formula	space group	system	functional	remark	result
Ti-site-substituted BaTiO3 in the perovskite structure (1 Si per 8 f.u.)	-	Cm structure under zero stress	r2SCAN+rVV10	not checked against measurements; functionals give different forms of the perovskite cell	fractional contribution of oxygen to the conduction band edge 0.09
reaction of Si(OH)3-OH with OH⁻ in water that cleaves its Si-O bond	-	no further explicit waters, etchant at 1 mol/L, associative path	PBE0-D3(BJ)/SMD//B3LYP-D4	this method missed its lab check; with so few waters the separated reactants lie too high, so the etchant seems too reactive	ΔG(separated reactants → reactant complex) at 25 °C -55.8 kJ mol⁻¹; activation free energy from the separated reactants to the first transition state (Si–O bond formation) at 25 °C 4.9 kJ mol⁻¹; Gibbs free energy change for forming the intermediate adduct from the separated reactants at 25 °C -33.4 kJ mol⁻¹; relative free energy of TS2 at 25 °C (Si-O cleavage, separated reactants taken as zero) 4.0 kJ mol⁻¹; ΔG(separated reactants → product complex) at 25 °C -56.5 kJ mol⁻¹
additional rhenium atom in the amorphous W2C matrix	-	inserted into the largest voids, then relaxed, average over sites	DFT (r2SCAN)	this method missed its lab check; a learned potential made the glass; the glass settled further at some sites; other atoms move most in some hops; single hops understate the barrier to diffusion	single-hop diffusion barrier, easiest hop 2.19 eV
ordered Hf0.5Zr0.5O2	Pc, no. 7	H_i-Y_Hf complex, polar orthorhombic phase, Hf and Zr in alternate (001) planes, charge +1, spin 1/2, about C1 symmetry, nucleus: Zr with 7 O at 2.06 to 2.24 Å, 2.16 Å from the atom with the most spin	hybrid DFT (HSE06)	the isotropic part is numerically unsure by about 3 MHz; the isotropic part lacks core polarization	zirconium-91 principal hyperfine coupling (smallest in magnitude) 11.2 MHz; intermediate-magnitude principal value of the ⁹¹Zr hyperfine tensor 12.6 MHz; ⁹¹Zr hyperfine interaction tensor eigenvalue of greatest magnitude 13.5 MHz
interstitial hydrogen in amorphous indium gallium tin oxide (In:Ga:Sn = 1:1:1)	-	-	hybrid DFT (HSE06)	a learned potential made the glass; not checked against measurements; the RPA puts such levels lower in energy	standard deviation across defect sites of the +1/-1 thermodynamic transition level (non-hydride configurations excluded at charge -1) 0.18 eV
a shorted capacitor of tetragonal (P4mm) KNbO3 (001) between Au(001) electrodes	-	16 cation planes thick, ending in NbO2 below and KO above, fcc Au strained to fit the film, abrupt single-domain model, polarized toward the top interface, reached by spontaneous reversal from the opposite polarity	RPBE on r2SCAN+rVV10 geometries	the same calculation in HSE06 missed its lab check; sensitive to the k-mesh; a band edge is near the Fermi level in r2SCAN+rVV10, so carriers may spill into the film	electron injection barrier at the electrode from which the polarization points away 0.08 eV; Φn (P pointing toward the interface) 1.28 eV; hole SBH at the interface on the tail side of the polarization vector 1.57 eV; hole injection barrier at the electrode to which the polarization points 0.37 eV
P on In's site near the interface of pseudomorphic In0.5Ga0.5As on InP(001)	-	6.8 Å into the InP from interface 1, at a site bonded to 4 P	hybrid DFT (HSE06)	one site in one model; one charge is only metastable; this method missed its lab check	ε(0/-1) − E_VBM, InP 1.73 eV; conduction band minimum of InP minus the (0/-1) charge transition level -0.41 eV
monolayer MoS2 capped with amorphous SiO2	-	S atom (bonded to 3 Mo at 2.35 to 2.36 Å; 1.0 Å from the defect's centre; 1.6 Å into the monolayer MoS2 from the interface) at an S vacancy (charge 0; 1.5 Å into the monolayer MoS2 from the interface) in a stack	r2SCAN ΔSCF on HSE06+D3(BJ) geometries	atoms' shifts narrowly missed their lab check; one small model of the interface; includes a wider rearrangement of the stack; atoms move off their sites	XPS binding-energy shift of S 2p from the same atom's defect-free value -0.09 eV
CHCHCHCHC on Si-terminated Mo5Si3(110)	-	-	r2SCAN+rVV10//rev-vdW-DF2	the same calculation in rev-vdW-DF2 missed its lab check	reaction energy of formation from gaseous CH4 and gaseous H2 6.12 eV
aqueous H3PO4 etching of the Si–O bond in Si(C(CH3)3)(OH)2-OSiH3, a cluster model of a low-κ film or silane monolayer	-	1 M etchant, 3 more waters treated explicitly, associative channel, distinct from the lowest-lying path found	r2SCAN-D4/SMD//B3LYP-D4	this method missed its lab check	Gibbs free energy barrier at 25 °C (largest rise from the reactants or any preceding minimum) 95.1 kJ mol⁻¹
SiH3CH3* ⟶ CH3* + SiH3* on Co/Si-terminated CoSi(100) with a CH2CHCH2 areal density of 3.4 per nm²	-	simulation cell of 1.17 nm² in the surface plane	harmonic transition-state theory on rev-vdW-DF2	this method missed its lab check on clean surfaces' barriers; the layer rearranges into a higher form than its reference, and a lower one may exist	base-10 logarithm of the forward reaction rate constant in s⁻¹ at 200 °C 0.5; base-10 logarithm of the forward reaction rate constant in s⁻¹ at 300 °C 2.5; base-10 logarithm of the forward reaction rate constant in s⁻¹ at 400 °C 3.9; 300 °C reverse rate constant per site at unit coverages, log10(k/s⁻¹) 5.5; log10 of the reactive sticking coefficient at 300 °C, neglecting site blocking by the layer -8.4
reaction GeCl4(NH3)(g) + e⁻ → GeCl4⁺(g) + NH3(g) + 2e⁻	-	-	CCSD(T)//ωB97X-D3(BJ)	not checked against measurements	thermochemical reaction threshold ΔE(0 K) 11.54 eV
short-circuited VN(111)/Zn0.67Mg0.33O(0001)/VN(111) capacitor with a wurtzite film and N-terminated electrodes	-	8-cation-layer film, minority cations ordered in zigzag chains, NaCl-type VN electrodes strained to the film's lattice, monodomain, sharp interfaces	spin-polarized r2SCAN+rVV10 on geometries relaxed without spin	the same calculation in HSE06 missed its lab check; an electrode reconstructed	electron injection barrier at the electrode from which the polarization points away 0.38 eV; Φn (P pointing toward the interface) 0.92 eV; hole SBH at the interface on the tail side of the polarization vector 1.76 eV; hole injection barrier at the electrode to which the polarization points 1.22 eV
amorphous multicomponent oxide with In, Ga and Zn cations in a mole ratio of 3:2:1	-	O atom (bonded to 2 In and 1 Ga; to 3 In and 1 Ga without the defect; 2.12 Å from the defect) at an O vacancy (charge +2; the missing O was bonded to 2 In, 1 Ga and 1 Zn; nearest metals In at 2.4 Å, In at 2.5 Å, Ga at 2.6 Å, Zn at 2.9 Å and Zn at 3.0 Å)	DFT (r2SCAN)	not checked against measurements; a learned potential made the glass; without the cell's charged background, about 0.2 eV higher per unit of positive charge; with the core hole its sign may differ	O 1s XPS binding energy shift (initial-state approximation) referenced to the mean of all O sites in the defect-free film 0.08 eV; O 1s binding energy shift without final-state effects, relative to the same atom in the absence of the defect -0.23 eV
solid Re(Me)4O	-	molecular crystal, space group C2/c, 2 formula units per primitive cell	rev-vdW-DF2	-	average Re-O bond distance 1.721 Å; average Re-C bond distance 2.118 Å; minimum intermolecular O–H distance 2.65 Å; minimum intermolecular H–H distance 2.37 Å; minimum intermolecular C–H distance 3.02 Å; minimum intermolecular Re–O distance 3.82 Å
non-crystalline Ga-Zn oxide of metal composition Ga:Zn = 1:2	-	O atom (bonded to 4 Zn; 2.89 Å from the defect) at an O vacancy (charge 0; the missing O was bonded to 1 Ga and 3 Zn; nearest metals Zn at 1.4 Å, Ga at 1.7 Å, Zn at 2.5 Å, Zn at 2.7 Å and Zn at 2.8 Å)	DFT (r2SCAN)	not checked against measurements; a learned potential made the glass; with the core hole its sign may differ	O 1s XPS binding energy shift (initial-state approximation) referenced to the mean of all O sites in the defect-free film 0.07 eV; O 1s binding energy shift without final-state effects, relative to the same atom in the absence of the defect 0.45 eV
N vacancy near the Si3N4/Al0.25Ga0.75N interface, polar faces of Al0.25Ga0.75N	-	a-Si3N4, 5.0 Å from interface 1 on metal-polar Al0.25Ga0.75N(0001), site with 3 Si neighbours	hybrid DFT (HSE06)	one site in one model; includes a wider rearrangement of the stack; this method missed its lab check	thermodynamic transition level ε(0/-1) relative to the valence band maximum of amorphous Si3N4 2.67 eV; depth of the (0/-1) defect level below the conduction band edge of amorphous Si3N4 1.77 eV
all-amorphous Al2O3-on-InGaZnO4 stack	-	O atom (bonded to 1 Ga at 1.80 Å, 1 In at 2.07 Å and 1 Zn at 2.16 Å; 4.2 Å from the defect's centre; 5.0 Å into the amorphous InGaZnO4 from the interface) at C on O's site with added H (charge +7; 2.8 Å into the amorphous InGaZnO4 from the interface) in a stack	HSE06 ΔSCF	atoms' shifts narrowly missed their lab check; one small model of the interface; includes a wider rearrangement of the stack; an unsure alignment; atoms move off their sites	XPS binding-energy shift of O 1s from the same atom's defect-free value 1.15 eV
non-crystalline InGaZnO4	-	O atom (bonded to 2 In, 1 Ga and 1 Zn; 3.89 Å from the defect) at an O vacancy holding one H (charge -1; as H on metal; the missing O was bonded to 2 In and 1 Zn; nearest metals In at 1.8 Å, In at 1.9 Å, Zn at 2.2 Å, Ga at 2.8 Å and Ga at 3.0 Å)	HSE06 on r2SCAN geometries	such values missed their lab check; a learned potential made the glass; the structure isn't a minimum in HSE06; it may ionize in a larger cell; metals trap two of the electrons, and in HSE06 such forms are almost never as stable as charge +1	NQCC C_Q for ¹⁷O -3.04 MHz
beta-Ga2O3	-	K_Ga defect, Ga site with 6 O ligands, mean bond length 2.00 Å, net spin moment 1 μB when the charge is +1 and 0 μB when it is 0	DFT (r2SCAN)	the same atoms are lower as another defect; this method missed its lab check	(0/+1) CTL above the VBM 0.33 eV; (0/+1) CTL below the CBM 2.69 eV
As1 Ga1	-	N_As-Be_Ga complex, charge -1, C3v symmetry, local vibrational mode: the 2nd highest of 4, shared by the defect's N and Be, 2-fold degenerate	DFT (r2SCAN)	-	KE(defect N)/KE(mode) 0.75; KE(defect Be)/KE(mode) 0.22
gas-phase reaction Ni(acac)2 + SiCl4 → Ni(acac)Cl + SiCl3OC(CH3)(CHC(CH3)(O))	-	acac: acetylacetonate	ωB97X-D3(BJ)	a ground state's spin is unsure	length of the reacting Ni–O bond in the first reactant 1.93 Å; Mayer bond order of the first reactant's reacting nickel–oxygen bond 1.03; Hirshfeld stockholder charge of the first reactant's nickel atom 0.42 e
Hf0.5Zr0.5O2:Y,V (9.38 and 9.38 cat%, respectively) in the monoclinic P21/c phase	-	unstressed, disorder represented by a single Hf13Zr13Y3V3O64 quasirandom cell	DFT (PBEsol)	-	one third of the trace of the static dielectric tensor at fixed strain 23.1; smallest principal component of the clamped static dielectric tensor 18.3; intermediate principal clamped static permittivity ε^S 24.4; largest principal low-frequency dielectric constant, clamped (fixed strain) 26.7
silylated SiO2 (α-cristobalite, (101) face) with 2.4 –OSi(CH₃)₃ and 2.4 residual OH per nm²	-	O atom (in a molecule with no bond to the surface; bonded to C; accepting 2 H bonds from O) of intact adsorbed 2,2,6,6-tetramethyl-3,5-heptanedione (enol), adsorbed at an areal density of 0.61/nm²	r2SCAN ΔSCF on r2SCAN+rVV10 geometries	not checked against measurements; one of several forms of this termination	core-level O 1s binding-energy shift (relative to O bonded to C in gaseous Hthd) 0.02 eV; initial-state part of the O 1s shift (relative to O bonded to C in gaseous Hthd) 0.82 eV; final-state (screening) part of the O 1s shift (relative to O bonded to C in gaseous Hthd) -0.80 eV
surface step NH3* + Br* → NH2* + HBr* on the Sc/Si-terminated (010) surface of ScSi, indexed with axes c < a < b	-	-	rev-vdW-DF2	not checked against measurements	ΔE of reaction with adsorbates at infinite separation 1.84 eV
one additional O atom incorporated in an amorphous Ti38B25N37 matrix	-	averaged over supercells, no ZPE correction	RPBE on rescaled r2SCAN geometries	not checked against measurements; a cell of the glass isn't fully settled; a most stable site has a host atom moved to another place, and a lower one may have been missed; a site's energy may be too low, if the glass itself settled; a learned potential made the glass	lowest site solution energy per atom referenced to gaseous O2 in its triplet state -3.97 eV
alpha-quartz GeO2	P3121	interstitial H, charge +1, C1 symmetry, local vibrational mode: the 2nd highest of 3, a bend or wag of H across its bond to O	PBEsol at r2SCAN's lattice	-	mode frequency (harmonic) 1244 cm-1
non-crystalline Ga-Zn oxide of metal composition Ga:Zn = 5:1	-	O atom (bonded to 2 Ga and 2 Zn; 3.52 Å from the defect) at interstitial H (charge -1; as a hydroxyl; nearest metals Ga at 2.4 Å, Ga at 2.5 Å, Ga at 2.6 Å, Ga at 2.6 Å and Ga at 2.9 Å)	HSE06 on r2SCAN geometries	such values missed their lab check; a learned potential made the glass; metals trap two of the electrons; includes a lasting rearrangement of the glass	NQCC C_Q for ¹⁷O 2.61 MHz
reaction Hf(N(CH3)2)3(Cp)* → Hf(N(CH3)2)2(Cp)* + N(CH3)2* on Hf/N-terminated HfN(100)	-	-	RPBE//rev-vdW-DF2	only an estimate, as no saddle converged	TS energy vs. gas-phase reactant 0.86 eV
Hf1 O2	Pca2_1, no. 29	Y_Hf-Al_Hf complex, charge -1, spin 1/2, about C1 symmetry, nucleus: O with 1 Al at 1.99 Å, 2 Hf at 2.06 to 2.19 Å and 1 O at 2.28 Å, 2.28 Å from the atom with the most spin	DD-PBE0 on HSE06 geometries	this charge is never the stable one; the electron may be partly the host's own	¹⁷O isotropic hyperfine coupling constant -49.9 MHz; anisotropic ¹⁷O hyperfine coupling constant b (A∥ = a + 2b) -44.4 MHz; e²qQ/h for ¹⁷O -3.38 MHz; Voronoi spin population of the atom 0.269 electrons
gas-phase protolysis Ru(Me-amd)2(CO)2 + N2H4 → Ru(Me-amd)(NH2NH)(CO)2 + HMe-amd	-	HMe-amd: N,N'-dimethylacetamidine, Me-amd: N,N'-dimethylacetamidinate	ωB97M-V//ωB97X-D3(BJ)	this method missed its lab check on activation energies; the saddle lies below the separated products	singlet TS enthalpy relative to isolated reactants (T = 298 K) -21.3 kJ mol⁻¹
Ga1 P1	-	Ti_Ga defect, charge -1, spin 1, about Td symmetry, nucleus: P with 4 Ga at 2.35 to 2.36 Å, 5.97 Å from the atom with the most spin, mean of 12 alike	r2SCAN on HSE06 geometries	-	Voronoi spin population of the atom 0.004 electrons